Simulation summary

Compound & Case & Functional & Remark & Magnitude of the difference between its faces' vacuum levels [eV] \\
\hline
substrate-free alpha-Al2O3 film (R-3c corundum) with (10-10) orientation and 12 layers of cations & 2 O removed from each face of the 62 Å² slab cell with 2 F added for each one, indexed using cell edges of 4.8, 4.8 and 13.0 Å & r2SCAN+rVV10 & not checked against measurements & 0.00 \\
freestanding (100)-oriented nonpolar Pbcn ZrO2 thin film with a thickness of 6 cation layers & indices based on a 5.0 × 5.6 × 5.2 Å unit cell, bare surfaces & r2SCAN+rVV10 & not checked against measurements; the Pbcn crystal isn't quite a minimum; it may have no barrier to the lower form; only metastable & 0.00 \\
slab model of the monoclinic Hf0.5Zr0.5O2 (100) surface (P21/c, free-standing, 6 cation layers) & Hf and Zr alternating plane by plane, 1 surface O swapped for 2 F apiece on each side of a cell of area 27 Å² & LDA on r2SCAN+rVV10 geometries & not checked against measurements & 0.01 \\
slab model of the monoclinic HfO2 (-101) surface (P21/c, free-standing, 8 cation layers) & H2O coverage of 5 per 35 Å² on each side & PBEsol on r2SCAN+rVV10 geometries & not checked against measurements; some molecules are loosely bound and turn easily; sensitive to the arrangement of H & 0.00 \\